Task: estimate the r2SCAN result for PtAl (R-3m) (remark: without LO-TO splitting).
Answer: top zone-centre optical mode 311 cm-1